[MACE-MPA-0 (machine-learned potential)] Mg2NbAg3 [P4/mmm]: elastic stiffness c44 = 53.91 GPa, Poisson's ratio ν_H in the Hill approximation = 0.334, longitudinal sound velocity v_l (polycrystalline) = 4.011 km s⁻¹, transverse acoustic velocity v_T in polycrystalline form = 2.002 km s⁻¹, Debye temperature from elastic constants = 255.2 K
[MACE-MPA-0 (machine-learned potential)] In4 Rh3 [R-3m, rhombohedral]: elastic stiffness c44 = 42.06 GPa, Poisson's ratio ν_H in the Hill approximation = 0.305, longitudinal sound velocity v_l (polycrystalline) = 4.199 km s⁻¹, transverse acoustic velocity v_T in polycrystalline form = 2.224 km s⁻¹, Debye temperature from elastic constants = 277.9 K
[PET-OMat-S (machine-learned potential)] Cu3 Ge2 Si1 Ti3 [P-62m, hexagonal]: elastic stiffness c44 = 101.0 GPa, Poisson's ratio ν_H in the Hill approximation = 0.282, longitudinal sound velocity v_l (polycrystalline) = 5.827 km s⁻¹, transverse acoustic velocity v_T in polycrystalline form = 3.212 km s⁻¹, Debye temperature from elastic constants = 438.4 K
[PET-OMAD-S (machine-learned potential)] Cd1 Pb1 Sb2 [I-42d, tetragonal]: elastic stiffness c44 = 18.08 GPa, Poisson's ratio ν_H in the Hill approximation = 0.358, longitudinal sound velocity v_l (polycrystalline) = 2.901 km s⁻¹, transverse acoustic velocity v_T in polycrystalline form = 1.363 km s⁻¹, Debye temperature from elastic constants = 138.7 K
[SevenNet-0 (machine-learned potential)] Cu2 Ni1 W1 [I4/mmm, tetragonal]: elastic stiffness c44 = 88.64 GPa, Poisson's ratio ν_H in the Hill approximation = 0.374, longitudinal sound velocity v_l (polycrystalline) = 4.866 km s⁻¹, transverse acoustic velocity v_T in polycrystalline form = 2.183 km s⁻¹, Debye temperature from elastic constants = 315.4 K
[HSE06] LiAu2Si [Fm-3m]: elastic stiffness c44 = 52.43 GPa, Poisson's ratio ν_H in the Hill approximation = 0.359
[PET-OMat-S (machine-learned potential)] Ge3 Pt1 Y1 [I4mm, tetragonal]: elastic stiffness c44 = 10.77 GPa, Poisson's ratio ν_H in the Hill approximation = 0.406, longitudinal sound velocity v_l (polycrystalline) = 3.773 km s⁻¹, transverse acoustic velocity v_T in polycrystalline form = 1.498 km s⁻¹, Debye temperature from elastic constants = 186.5 K
[MACE-MPA-0 (machine-learned potential)] ScHf3Ta2 [P-62m] (remark: doubtful: the cell is unstable against strain in DFT): elastic stiffness c44 = 38.23 GPa, Poisson's ratio ν_H in the Hill approximation = 0.383, longitudinal sound velocity v_l (polycrystalline) = 3.625 km s⁻¹, transverse acoustic velocity v_T in polycrystalline form = 1.576 km s⁻¹, Debye temperature from elastic constants = 192.4 K
[PET-OMat-S+D3(BJ) (machine-learned potential)] Ge2Sn3S4Se6 [P3m1]: elastic stiffness c44 = 7.49 GPa, Poisson's ratio ν_H in the Hill approximation = 0.303
[PET-OMat-S (machine-learned potential)] As2 La1 Pd2 Sr1 [P-3m1, trigonal]: elastic stiffness c44 = 25.82 GPa, Poisson's ratio ν_H in the Hill approximation = 0.334, longitudinal sound velocity v_l (polycrystalline) = 3.957 km s⁻¹, transverse acoustic velocity v_T in polycrystalline form = 1.976 km s⁻¹, Debye temperature from elastic constants = 230.3 K
[PET-OMat-S (machine-learned potential)] Hf1 Mo1 N4 Zr2 [I4/mmm, tetragonal]: elastic stiffness c44 = 60.16 GPa, Poisson's ratio ν_H in the Hill approximation = 0.329, longitudinal sound velocity v_l (polycrystalline) = 6.457 km s⁻¹, transverse acoustic velocity v_T in polycrystalline form = 3.259 km s⁻¹, Debye temperature from elastic constants = 481.7 K
[PET-OMat-S (machine-learned potential)] Ag1 Cu2 Ti1 [I-4m2, tetragonal]: elastic stiffness c44 = 74.61 GPa, Poisson's ratio ν_H in the Hill approximation = 0.384, longitudinal sound velocity v_l (polycrystalline) = 4.545 km s⁻¹, transverse acoustic velocity v_T in polycrystalline form = 1.970 km s⁻¹, Debye temperature from elastic constants = 271.8 K
[PET-OMat-S (machine-learned potential)] Al5 Ni4 Ti1 [P4/mmm, tetragonal]: elastic stiffness c44 = 119.7 GPa, Poisson's ratio ν_H in the Hill approximation = 0.279, longitudinal sound velocity v_l (polycrystalline) = 6.728 km s⁻¹, transverse acoustic velocity v_T in polycrystalline form = 3.727 km s⁻¹, Debye temperature from elastic constants = 527.9 K
[PET-OMat-S (machine-learned potential)] Ag1 Al5 [P-3m1, trigonal]: elastic stiffness c44 = 28.81 GPa, Poisson's ratio ν_H in the Hill approximation = 0.345, longitudinal sound velocity v_l (polycrystalline) = 5.248 km s⁻¹, transverse acoustic velocity v_T in polycrystalline form = 2.550 km s⁻¹, Debye temperature from elastic constants = 334.4 K
[PBEsol] Be1 Hg3 Te4 [P3m1, trigonal]: elastic stiffness c44 = 14.18 GPa, Poisson's ratio ν_H in the Hill approximation = 0.342, longitudinal sound velocity v_l (polycrystalline) = 2.953 km s⁻¹, transverse acoustic velocity v_T in polycrystalline form = 1.446 km s⁻¹, Debye temperature from elastic constants = 153.4 K
[PET-OMat-S (machine-learned potential)] Mg3Cd2HgS6 [P3m1]: elastic stiffness c44 = 16.83 GPa, Poisson's ratio ν_H in the Hill approximation = 0.350, longitudinal sound velocity v_l (polycrystalline) = 4.467 km s⁻¹, transverse acoustic velocity v_T in polycrystalline form = 2.146 km s⁻¹, Debye temperature from elastic constants = 246.5 K
[PET-MAD-S 1.6 (machine-learned potential)] Ba2 Cd1 F2 Se2 [P-4m2, tetragonal]: elastic stiffness c44 = 31.27 GPa, Poisson's ratio ν_H in the Hill approximation = 0.270, longitudinal sound velocity v_l (polycrystalline) = 3.798 km s⁻¹, transverse acoustic velocity v_T in polycrystalline form = 2.131 km s⁻¹, Debye temperature from elastic constants = 241.2 K
[MACE-MPA-0 (machine-learned potential)] Ag2 Cu3 Pt1 [P-6m2, hexagonal]: elastic stiffness c44 = 34.39 GPa, Poisson's ratio ν_H in the Hill approximation = 0.344, longitudinal sound velocity v_l (polycrystalline) = 4.012 km s⁻¹, transverse acoustic velocity v_T in polycrystalline form = 1.955 km s⁻¹, Debye temperature from elastic constants = 266.4 K
[PET-OMAD-S (machine-learned potential)] MgZnHg2S4 [I-42m]: elastic stiffness c44 = 28.21 GPa, Poisson's ratio ν_H in the Hill approximation = 0.359, longitudinal sound velocity v_l (polycrystalline) = 3.951 km s⁻¹, transverse acoustic velocity v_T in polycrystalline form = 1.852 km s⁻¹, Debye temperature from elastic constants = 218.5 K
[PET-OMat-S (machine-learned potential)] Bi1 Hf1 Mg1 [P4/nmm, tetragonal]: elastic stiffness c44 = 16.08 GPa, Poisson's ratio ν_H in the Hill approximation = 0.332, longitudinal sound velocity v_l (polycrystalline) = 3.128 km s⁻¹, transverse acoustic velocity v_T in polycrystalline form = 1.570 km s⁻¹, Debye temperature from elastic constants = 180.3 K
[PBEsol] Ga3 In1 P2 Sb2 [P-4m2, tetragonal]: elastic stiffness c44 = 37.43 GPa, Poisson's ratio ν_H in the Hill approximation = 0.280, empirically predicted hardness H_V = 4.738 GPa, longitudinal sound velocity v_l (polycrystalline) = 4.462 km s⁻¹, transverse acoustic velocity v_T in polycrystalline form = 2.468 km s⁻¹, Debye temperature from elastic constants = 278.6 K
[MACE-MPA-0 (machine-learned potential)] Zr2Ni2GeSi [P4mm]: elastic stiffness c44 = 87.74 GPa, Poisson's ratio ν_H in the Hill approximation = 0.271, longitudinal sound velocity v_l (polycrystalline) = 6.132 km s⁻¹, transverse acoustic velocity v_T in polycrystalline form = 3.439 km s⁻¹, Debye temperature from elastic constants = 455.2 K
[Stillinger-Weber (force field)] Hg1 Se2 Te2 Zn3 [P3m1, trigonal]: elastic stiffness c44 = 19.64 GPa, Poisson's ratio ν_H in the Hill approximation = 0.337, longitudinal sound velocity v_l (polycrystalline) = 3.845 km s⁻¹, transverse acoustic velocity v_T in polycrystalline form = 1.905 km s⁻¹, Debye temperature from elastic constants = 213.4 K
[PET-OMat-S (machine-learned potential)] Ru1 Zn1 Zr1 [P-62m, hexagonal]: elastic stiffness c44 = 54.85 GPa, Poisson's ratio ν_H in the Hill approximation = 0.361, longitudinal sound velocity v_l (polycrystalline) = 4.942 km s⁻¹, transverse acoustic velocity v_T in polycrystalline form = 2.308 km s⁻¹, Debye temperature from elastic constants = 301.4 K